{"compound": "thermal atomic layer deposition of WSi2 from WCl5 followed by SiH4 on the Si-terminated (112) surface of tetragonal WSi2", "system": "doses: 10 Pa for 2 s then 100 Pa for 10 s, with 5 s purges", "method": "a mean-field microkinetic model on optB88-vdW//rev-vdW-DF2 (worse than guessing on published processes)", "remark": "this model missed its lab check; some by-products' volatility is assumed; saturation is unsure, as dense layers rebuild the surface; no growth of WSi2; that may be false, as this functional puts deposition too far uphill", "net Si growth per cycle at 100 °C [atoms/nm²]": 0.00, "net W growth per cycle at 100 °C [atoms/nm²]": 0.00, "net Si growth per cycle at 200 °C [atoms/nm²]": 0.00, "net W growth per cycle at 200 °C [atoms/nm²]": 0.00}
{"compound": "thermal ALD of TiSi2 on Si-terminated C54-TiSi2(111) from TiF4, then Si2H6", "system": "doses: 10 Pa for 2 s then 100 Pa for 10 s, with 5 s purges", "method": "a mean-field microkinetic model on rev-vdW-DF2 (worse than guessing on published processes)", "remark": "this model missed its lab check; some by-products' volatility is assumed; saturation is unsure, as dense layers rebuild the surface; no growth of TiSi2; that may be false, as this functional puts deposition too far uphill", "net Si growth per cycle at 100 °C [atoms/nm²]": 0.00, "net Ti growth per cycle at 100 °C [atoms/nm²]": 0.00, "net Si growth per cycle at 200 °C [atoms/nm²]": 0.12, "net Ti growth per cycle at 200 °C [atoms/nm²]": 0.061}
{"compound": "thermal ALD, film: TaSi2, starting surface: TaSi2(10-12), Si-terminated, pulse sequence: TaCl5, SiH2Cl2", "system": "doses: 10 Pa for 2 s then 100 Pa for 10 s, with 5 s purges", "method": "a mean-field microkinetic model on rev-vdW-DF2 (worse than guessing on published processes)", "remark": "this model missed its lab check; some by-products' volatility is assumed; saturation is unsure, as dense layers rebuild the surface; no growth of TaSi2; that may be false, as this functional puts deposition too far uphill", "net Si growth per cycle at 100 °C [atoms/nm²]": 0.00, "net Ta growth per cycle at 100 °C [atoms/nm²]": 0.00, "net Si growth per cycle at 200 °C [atoms/nm²]": 0.00, "net Ta growth per cycle at 200 °C [atoms/nm²]": 0.00, "net Si growth per cycle at 300 °C [atoms/nm²]": 0.011, "net Ta growth per cycle at 300 °C [atoms/nm²]": 0.0057}